First-principles data

According to PBE, Al1 Na6 Sn1 Zn1 (C2/m) ((2+2) SL) has a ⟨d$_{NN}$⟩ for Sn of 2.603 Å and a ⟨d$_{NN}$⟩ for Al of 2.468 Å.
At the PBE level, NbWS2Te2 (P3m1) (remark: doubtful) shows a N(E) within ~0.4 eV of E$_F$ of 0.462 states/eV per atom.
According to PBEsol, Ge2 Mo1 Si2 W1 (Amm2) ((1+1) SL) has a crystallographic density D$_x$ of 9.444 g/cm^3, a mean nearest-neighbour (NN) spacing of 2.621 Å, an a-axis length of 4.598 Å, a lattice parameter b of 4.597 Å, a c-axis lattice parameter of 8.006 Å and an average distance from Mo to its 10 nearest neighbors of 2.655 Å.
According to PBEsol, Co1 Cu2 Pt2 Ru1 Ti2 (Pmmm) ((2+2) SL) (remark: doubtful) has a N(E) within ~0.4 eV of E$_F$ of 0.484 states/eV per atom.
At the r2SCAN+rVV10 level, a sheet of Sb1 Sc1 Te3 (bilayer, one layer rotated by 180°, Te directly above Sb) (remark: doubtful) shows a conduction band minimum below the vacuum level of 3.48 eV.
According to r2SCAN+rVV10, Pd1 Rh1 (P4/mmm) ((1+1) SL) has an average volume per atom of 14.2 Å³/atom.
According to PBE, Ge2 Mo1 Ti1 (P-6m2) has an average volume per atom of 16.1 Å³/atom.
At the r2SCAN+rVV10 level, a sheet of CdSc2Se4 (two layers, turned 180°, Se over Sc) (remark: doubtful) shows an IP of 5.44 eV.
At the LDA level, MoVS2Se2 (P3m1) shows a N(E) within ~0.4 eV of E$_F$ of 0.402 states/eV per atom, a spin polarisation of the electronic states near the Fermi level of -6.45 % and a maximum local spin moment of 0.319 Bohr magnetons.
According to PW91, a sheet of S1 Ta1 Te1 (bilayer, 0° twist, S atop Ta) has a N(E) within ~0.2 eV of E$_F$ of 0.752 states/eV per atom.
According to PET-OMat-S (machine-learned potential), Rb2Li2SeS (P4mm) (1 + 1 superlattice) has a ΔE$_f$ of -1.19 eV/atom.
At the PBE level, ordered SrSe$_{0.5}$S$_{0.5}$ (P4/mmm) ((3+3) SL) shows an average volume per atom of 29.6 Å³/atom.